First-principles data

[DFT (LDA)] rhombohedral MgSnF₆ (magnesium hexafluorostannate) (R-3, no. 148): E_f = -2.86 eV per atom
[DFT-HSE06] cubic Ti₂TaGe (Fm-3m, no. 225) (remark: doubtful: it includes the strain energy of another functional's geometry): E_f = -0.27 eV per atom
[MACE-MPA-0 (machine-learned potential)] monoclinic BaSrZnAsSb (Pm, no. 6): E_f = -0.88 eV per atom
[DFT-PBEsol] orthorhombic CoCu (Amm2, no. 38): E_f = 0.16 eV per atom
[DFT-PBEsol] trigonal Zn₆S₅Te (P3m1, no. 156): E_f = -0.71 eV per atom
[PET-OMat-S (machine-learned potential)] rhombohedral MgZn₂Sn₂Se₅ (R3m, no. 160): E_f = -0.55 eV per atom
[vdW-DF-cx] Mo2CoP (Amm2): E_f = -0.32 eV per atom
[r²SCAN+D3(BJ)] monoclinic NbTiGeSi₃ (C2, no. 5): E_f = -0.53 eV per atom
[DFT-r2SCAN] tetragonal Ti₃Mn₂Fe (P4/mmm, no. 123) (remark: doubtful): E_f = -0.17 eV per atom
[PET-OMat-S (machine-learned potential)] orthorhombic CoGaS (Pmn2₁, no. 31): E_f = -0.35 eV per atom
[RPA@PBEsol] TiW2CN2 (P3m1) (remark: doubtful: it includes the strain energy of another functional's geometry): E_f = -0.56 eV per atom
[DFT-r2SCAN] monoclinic Rb₂LaBiS₄ (P2/m, no. 10): E_f = -1.57 eV per atom
[DFT-r2SCAN] monoclinic LaY₂Rh₃C₆ (C2, no. 5): E_f = -0.48 eV per atom
[DFT (LDA)] rhombohedral LiN₃ (lithium azide) (R-3m, no. 166): E_f = -0.39 eV per atom [measured: LiN3 (C2/m): formation enthalpy = 10.8 kJ/mol (298 K)]
[DFT (LDA)] La2W4Pb3SiC2 (I4mm) (remark: doubtful: it includes the strain energy of another functional's geometry): E_f = 0.06 eV per atom
[rSCAN] D019 titanium trialuminide: E_f = -0.36 eV per atom [measured: TiAl3 (I4/mmm): formation enthalpy = -35 kcal/mol (298 K)]
[DFT-PBEsol] rhombohedral Ta₂V₃Fe (R-3m, no. 166): E_f = -0.22 eV per atom
[SCAN] rhombohedral TiW₂N₃ (R32, no. 155) (remark: doubtful: it includes the strain energy of another functional's geometry): E_f = -0.87 eV per atom
[WC] monoclinic ordered Mg₀.₈Zn₀.₂O (C2/m, no. 12) (remark: doubtful: it includes the strain energy of another functional's geometry): E_f = -2.50 eV per atom
[DFT-PBEsol] orthorhombic Ti₃Mo (Cmcm, no. 63): E_f = -0.04 eV per atom
[r²SCAN+SOC] tetragonal SrCuGe (I4₁md, no. 109): E_f = -0.45 eV per atom
[DFT-HSE06] cubic ZrIrAgIn (F-43m, no. 216): E_f = -0.45 eV per atom
[MACE-MPA-0 (machine-learned potential)] hexagonal Ti₂In (P6₃/mmc, no. 194): E_f = -0.14 eV per atom
[SevenNet-l3i5 (machine-learned potential)] PbSr3S4 (P4/mmm): E_f = -1.75 eV per atom
[DFT-PBEsol] monoclinic Cs₂PuBrCl₅ (Cm, no. 8): E_f = -1.97 eV per atom
[DFT-r2SCAN] tetragonal LaNbO₄ (lanthanum niobate) (I4₁/amd, no. 141): E_f = -3.41 eV per atom
[DFT-PBEsol] cubic ordered MgZn₀.₇₅Cd₀.₂₅In (P-43m, no. 215): E_f = -0.04 eV per atom
[SOGGA] monoclinic BaNb₂O₆ (barium metaniobate) (C2/m, no. 12): E_f = -2.88 eV per atom
[r²SCAN+SOC] tetragonal BeCuAgGeTe₄ (I-4, no. 82): E_f = -0.15 eV per atom
[DFT-PBEsol] YAu2In2 (I4/mmm): E_f = -0.52 eV per atom
[vdW-DF2] orthorhombic SrSn₄Se₅ (Immm, no. 71): E_f = -0.82 eV per atom
[BEEF-vdW] monoclinic Li₃AsSe₃S (Cm, no. 8): E_f = -0.79 eV per atom